| Crystal | Symmetry | Method | Result |
|---|---|---|---|
| hexagonal NiGaAm₃S₇ | P6₃ | r2SCAN meta-GGA | E_above_hull 27 meV per atom; atomization energy per atom 4.42 eV/atom; mass density 6.98 g/cc; formation enthalpy with spin-orbit coupling -1.529 eV/atom |
| monoclinic Ca₂CuGa | P2₁/m | r2SCAN meta-GGA | second-order elastic constant C44 22.7 GPa; second-order elastic constant C55 15.8 GPa; second-order elastic constant C66 16.4 GPa; second-order elastic constant C15 7.5 GPa; second-order elastic constant C25 -2.1 GPa; second-order elastic constant C35 -8.1 GPa |
| CrRhAs2 | Pmn21 | r2SCAN meta-GGA | saturation magnetization 0.48 T; spin polarization P at the Fermi energy 15 % |
| Er2Rh3Ge5 | C2/c | r2SCAN meta-GGA | average volume per atom 17.4 A^3/atom |